First-principles data

r2SCAN meta-GGA predicts that VSb2O4 (space group P4_2/mbc, #135) has a heat of formation of -1.70 eV atom⁻¹.